Calculated properties

The Cl_Cu defect in rhombohedral LaCuO₃ (sublattice concentration 1/8) was studied in r²SCAN (remark: doubtful), where its ΔE_sub equals 4.71 eV.